First-principles data

Q: What does rVV10 give for SnCuO2 (Cm)?
A: The mean bond length between the Cu site and its 2 nearest neighbours is 1.906 Å.